{"compound": "bare tungsten(110)", "system": "reaction Mo(C6H6)2 → C12H11Mo* + H* (by C-H scission) at a full inhibitor layer of acetylacetone (enol) (bound by Hacac → C5H7O2* + ½ H2; 2.7 per nm²), less one molecule per cell,, 1.48 nm² supercell", "method": "r2SCAN+rVV10", "remark": "not checked against measurements; a spectator ligand has slipped on or left its metal; a structure isn't fully relaxed; other bonds change too", "ΔETS (vs. separated reactants) [eV]": -1.48, "inhibitor-induced shift in transition-state energy (inhibited minus uninhibited surface, each at its best site) [eV]": 2.36, "E(adsorbed products) − E(separated reactants) [eV]": -2.51}
{"compound": "amorphous SiO2 with 4.1 OH per nm²", "system": "reaction O-H* + Ru(PhEt)(Et-chd) → O-Ru(PhEt)(Et-chd·H)* (Ru(PhEt)(Et-chd) = (1-ethyl-1,4-cyclohexadiene)(ethylbenzene)ruthenium) at a full inhibitor layer of bis(dimethylamino)dimethylsilane (bound by SiMe2(NMe2)2 + H* → SiC4H12N* + C2H7N; 2.1 per nm²), less one molecule per cell,, 1.45 nm² cell", "method": "HSE06-D3(BJ)//r2SCAN+rVV10", "remark": "not checked against measurements; a spectator ligand has slipped on or left its metal; one patch of a glass that a learned potential made; the reference layer relaxed to a lower form; the slab has a lower form", "ΔETS (vs. separated reactants) [eV]": 0.82, "surface reaction barrier starting from the adsorbed state [eV]": 1.96, "inhibitor-induced shift in transition-state energy (inhibited minus uninhibited surface, each at its best site) [eV]": 1.63}
{"compound": "wurtzite CoO(0001) with 5.7 bridging OH per nm² (a model of cobalt's native oxide)", "system": "reaction Ru(tmm)(CO)3 → C7H5O3Ru* + H* (by C-H scission; Ru(tmm)(CO)3 = tricarbonyl(trimethylenemethane)ruthenium) at a full inhibitor layer of acetic acid (bound by AcOH + OH* → C2H3O2* + H2O; 5.7 per nm²), 1.40 nm² cell", "method": "r2SCAN+rVV10", "remark": "not checked against measurements; from a constrained structure, not a true saddle", "ΔETS (vs. separated reactants) [eV]": 2.57, "surface reaction barrier starting from the adsorbed state [eV]": 2.99, "inhibitor-induced shift in transition-state energy (inhibited minus uninhibited surface, each at its best site) [eV]": 2.34}
{"compound": "bare ruthenium(0001)", "system": "reaction HfCl4 → HfCl3* + Cl* at a full inhibitor layer of butanoic acid (bound by nPrCOOH → C4H7O2* + ½ H2; 6.3 per nm²), less one molecule per cell,, 1.57 nm² supercell", "method": "optB88-vdW//r2SCAN+rVV10", "remark": "not checked against measurements; from a constrained structure, not a true saddle; the inhibitors move aside, over an unknown barrier; the top may be a constrained point on the way into the layer", "ΔETS (vs. separated reactants) [eV]": 0.37, "inhibitor-induced shift in transition-state energy (inhibited minus uninhibited surface, each at its best site) [eV]": 2.61}
{"compound": "a-HfO2 with a surface OH coverage of 6.7 per nm²", "system": "reaction O-H* + HfCp2Cl2 → O-Hf(C5H5)Cl2* + CpH (HfCp2Cl2 = dichlorobis(cyclopentadienyl)hafnium) at a full inhibitor layer of butanethiol (bound by BuSH + OH* → C4H9S* + H2O; 3.3 per nm²), 1.19 nm² supercell", "method": "optB88-vdW//r2SCAN+rVV10", "remark": "not checked against measurements; a surface atom is drawn up, over an unknown barrier; from a constrained structure, not a true saddle; one patch of a glass that a learned potential made", "ΔETS (vs. separated reactants) [eV]": 1.13, "surface reaction barrier starting from the adsorbed state [eV]": 2.16, "inhibitor-induced shift in transition-state energy (inhibited minus uninhibited surface, each at its best site) [eV]": 1.86}
{"compound": "bare molybdenum(110)", "system": "reaction Ru(EtCp)2 → Ru(EtCp)* + EtCp* (Ru(EtCp)2 = bis(ethylcyclopentadienyl)ruthenium) at a full inhibitor layer of butanal (bound by butanal → C4H7O* + ½ H2; 5.9 per nm²), less one molecule per cell,, 1.54 nm² supercell", "method": "r2SCAN+rVV10", "remark": "not checked against measurements; from a constrained structure, not a true saddle; the inhibitors move aside, over an unknown barrier", "ΔETS (vs. separated reactants) [eV]": 6.37, "surface reaction barrier starting from the adsorbed state [eV]": 7.08, "inhibitor-induced shift in transition-state energy (inhibited minus uninhibited surface, each at its best site) [eV]": 8.86}
{"compound": "amorphous Si3N4 with 4.3×10¹⁴ cm⁻² NH2 and 4.3×10¹⁴ cm⁻² NH", "system": "reaction [C11H19O2]* + MoO2Cl2 → Cl* + [C11H19O2]MoO2Cl at a full inhibitor layer of 2,2,6,6-tetramethyl-3,5-heptanedione (enol) (bound by Hthd + NH2* → C11H19O2* + NH3; 1.7 per nm²), 1.16 nm² supercell", "method": "optB88-vdW//r2SCAN+rVV10", "remark": "not checked against measurements; from a constrained structure, not a true saddle; its edge-sharing tetrahedra may be unusually reactive; one patch of a glass that a learned potential made; the slab has a lower form", "ΔETS (vs. separated reactants) [eV]": 2.82, "surface reaction barrier starting from the adsorbed state [eV]": 3.34}
{"compound": "hydrogenated amorphous SiCN with 39 atomic percent hydrogen (simulated as Si36N22C28H54)", "system": "reaction Si-N + HBr → Si-Br + H-N of one molecule with one Si-N bond, attack on one representative Si center with 1 H, 1 N and 2 C neighbors, breaking its 1.76 Å bond to the N that bridges 3 Si at 106° and 117° to that bond", "method": "r2SCAN+rVV10", "remark": "barely checked against measurements; the glass is a bond-switching model; probably about 0.2 eV too low, to judge by coupled cluster on molecules; the highest of 2 saddles", "energy of the transition state with respect to the separated reactants (free molecule and glass) [eV]": 0.34}
{"compound": "hydroxylated monoclinic ZrO2(-111) with 4.5 bridging OH nm⁻²", "system": "reaction O-H* + Ru(tmm)(CO)3 → O-Ru(CO)3(tmm·H)* (Ru(tmm)(CO)3 = tricarbonyl(trimethylenemethane)ruthenium) at a full inhibitor layer of acetylacetone (enol) (bound by Hacac + OH* → C5H7O2* + H2O; 3.0 per nm²), less one molecule per cell,, 1.33 nm² supercell", "method": "rev-vdW-DF2//r2SCAN+rVV10", "remark": "not checked against measurements; the reference layer relaxed to a lower form", "ΔETS (vs. separated reactants) [eV]": 1.17, "surface reaction barrier starting from the adsorbed state [eV]": 1.66, "inhibitor-induced shift in transition-state energy (inhibited minus uninhibited surface, each at its best site) [eV]": 0.78, "E(adsorbed products) − E(separated reactants) [eV]": 0.50}
{"compound": "bare copper(111)", "system": "reaction [C4H9O3P]H* + Hf(MeCp)2Me(OMe) → [C4H9O3P]Hf(MeCp)2(OMe)* + CH4 (Hf(MeCp)2Me(OMe) = methoxo(methyl)bis(methylcyclopentadienyl)hafnium) at a full inhibitor layer of butylphosphonic acid (bound by BuPO3H2 → PC4H10O3* + ½ H2; 5.4 per nm²), 1.48 nm² supercell", "method": "rev-vdW-DF2//r2SCAN+rVV10", "remark": "not checked against measurements; from a constrained structure, not a true saddle", "ΔETS (vs. separated reactants) [eV]": 4.67, "surface reaction barrier starting from the adsorbed state [eV]": 5.17}
{"compound": "a-Ta2O5 with a surface OH coverage of 4.7 per nm²", "system": "reaction O-[C5H13O2Si]* + Ru(EtCp)2 → O-Ru(EtCp)* + [C5H13O2Si]EtCp (Ru(EtCp)2 = bis(ethylcyclopentadienyl)ruthenium) at a full inhibitor layer of trimethoxy(propyl)silane (bound by Si(nPr)(OMe)3 + H* → SiC5H13O2* + CH4O; 1.6 per nm²), less one molecule per cell,, 1.27 nm² supercell", "method": "optB88-vdW//r2SCAN+rVV10", "remark": "not checked against measurements; from a constrained structure, not a true saddle; one patch of a glass that a learned potential made; the slab has a lower form", "ΔETS (vs. separated reactants) [eV]": 3.99, "surface reaction barrier starting from the adsorbed state [eV]": 5.33}
{"compound": "clean TiN(100) surface", "system": "reaction MoOCl4 → MoOCl3* + Cl* at a full inhibitor layer of butanal (bound by butanal → C4H7O* + ½ H2; 5.6 per nm²), less one molecule per cell,, 1.78 nm² supercell", "method": "rev-vdW-DF2//r2SCAN+rVV10", "remark": "not checked against measurements; from a constrained structure, not a true saddle", "ΔETS (vs. separated reactants) [eV]": -2.31, "inhibitor-induced shift in transition-state energy (inhibited minus uninhibited surface, each at its best site) [eV]": 2.15}